gas-phase reaction ZnCl(NSi2H6) → ZnCl + NSi2H6, NSi2H6: disilylamido by a collision-limit estimate on r²SCAN-D4//PBE0-D3(BJ) (remark: not checked against measurements) -> log10 of the upper limit to the high-pressure-limit rate constant (s⁻¹) at 200 °C -20.2, log10 of the upper limit to the high-pressure-limit rate constant (s⁻¹) at 300 °C -13.4, log10 of the upper limit to the high-pressure-limit rate constant (s⁻¹) at 400 °C -8.6
Li2CuSn [F-43m], r2SCAN structure by r²SCAN + SOC -> average Fermi velocity 10.4 ×10⁵ m/s
amorphous Ta2O5 surface bearing 4.7 OH groups per nm², H2 adsorbed on a full inhibitor layer of (dimethylamino)trimethylsilane (bound by SiMe3(NMe2) + H* → SiC3H9* + C2H7N; 3.9 per nm²), 1.27 nm² surface unit cell, gas-phase pressure of 10 Pa by transition-state theory on rev-vdW-DF2//r²SCAN+rVV10 (remark: r2SCAN+rVV10 missed its lab check on layers' densities and losses; one patch of a glass that a learned potential made; the slab has a lower form) -> lg θ_eq for molecular adsorption at 250 °C, with no reactions considered -7.2
2×1-reconstructed clean Si(001), reaction GeH3CH3(g) → GeH2CH3* + H* (dissociative adsorption) at the two atoms of one dimer (bare Si and bare Si), 2.36 nm² supercell by r²SCAN+rVV10 -> ΔE_ZPE of the intrinsic activation barrier (adsorbed state → TS) -0.02 eV, change in the transition-state energy on including ZPE, versus separated reactants 0.00 eV, ZPE shift of the initial-state adsorption energy (before reaction) 0.02 eV, difference in zero-point energy between the product and the separated reactants (product minus reactants) 0.05 eV
Sn2 cluster adsorbed on monolayer WSe2, lowest-energy isomer identified, without surface reaction by r²SCAN+rVV10 (remark: this method missed its lab check) -> energy released per atom when isolated adatoms aggregate into the cluster (positive if exothermic) 0.82 eV, energy required to detach a single atom from the cluster onto the bare surface as an isolated adatom 1.65 eV, average binding energy per atom of the supported cluster, free-atom reference (positive = bound) 1.80 eV
CH3C(CH2)CH3(ads) on Mo(321) by optB88-vdW//rev-vdW-DF2 (remark: the same calculation in rev-vdW-DF2 missed its lab check on binding energies) -> ΔG_ads (harmonic approximation, 200 °C, 10 Pa) -0.43 eV, ΔG_ads (harmonic approximation, 300 °C, 10 Pa) -0.18 eV, ΔG_ads (harmonic approximation, 400 °C, 10 Pa) 0.08 eV
amorphous Al2O3 surface bearing 7.2 OH groups per nm², WCl5 adsorbed on a full inhibitor layer of acetic acid (bound by AcOH + OH* → C2H3O2* + H2O; 5.4 per nm²), less one molecule per cell,, 1.11 nm² surface unit cell, gas-phase pressure of 10 Pa by transition-state theory on HSE06-D3(BJ)//r²SCAN+rVV10 (remark: not checked against measurements; one patch of a glass that a learned potential made; the reference layer relaxed to a lower form; the slab has a lower form; with estimated vibrations) -> lg θ_eq for molecular adsorption at 400 °C, with no reactions considered -2.3
bare TiSi2 (C54) (001), bis(cyclopentadienyl)ruthenium adsorbed, surface cell area 1.57 nm² by RPBE//r²SCAN+rVV10 (remark: not checked against measurements; includes a rearrangement of the surface; the adsorbed molecule has a nearly broken bond; the slab has a lower form) -> molecular adsorption energy (negative if bound) -0.40 eV